Computed values

With r²SCAN, we obtain for SrHfGe2O7 (C2) (T/K = 300) a frequency at 50% cumulative lattice thermal conductivity for 100 nm grains of 83 cm-1 and a frequency at 90% cumulative lattice thermal conductivity for 100 nm grains of 278 cm-1.
Calculations on Ca2ZrTiSi2O10 (P-1) (at 300 K) with r²SCAN yield a frequency at 50% cumulative lattice thermal conductivity for 100 nm grains of 126 cm-1 and a frequency at 90% cumulative lattice thermal conductivity for 100 nm grains of 547 cm-1.
Calculations on La2OTe2 (Ibam) (T/K = 600) with r²SCAN+rVV10 yield a frequency at 50% cumulative lattice thermal conductivity for 100 nm grains of 47 cm-1 and a frequency at 90% cumulative lattice thermal conductivity for 100 nm grains of 130 cm-1.
With r²SCAN, we obtain for MgZn2TeO6 (C2/c) (at 600 K) a frequency at 50% cumulative lattice thermal conductivity for 100 nm grains of 69 cm-1 and a frequency at 90% cumulative lattice thermal conductivity for 100 nm grains of 185 cm-1.
With r²SCAN+rVV10, we obtain for palladium(IV) oxide (PdO2) (P63mc) (T/K = 600) a frequency at 50% cumulative lattice thermal conductivity for 100 nm grains of 154 cm-1 and a frequency at 90% cumulative lattice thermal conductivity for 100 nm grains of 288 cm-1.
Calculations on cristobalite-type germanium oxide (P41212) (T/K = 600) with r²SCAN yield a frequency at 50% cumulative lattice thermal conductivity for 100 nm grains of 73 cm-1 and a frequency at 90% cumulative lattice thermal conductivity for 100 nm grains of 213 cm-1.
With r²SCAN+U, we obtain for SnVO4 (Cmmm) (T/K = 300) a frequency at 50% cumulative lattice thermal conductivity for 100 nm grains of 151 cm-1 and a frequency at 90% cumulative lattice thermal conductivity for 100 nm grains of 325 cm-1.
With r²SCAN+rVV10, we obtain for K3SbSe3 (P213) (T/K = 300) a frequency at 50% cumulative lattice thermal conductivity for 100 nm grains of 25 cm-1 and a frequency at 90% cumulative lattice thermal conductivity for 100 nm grains of 65 cm-1.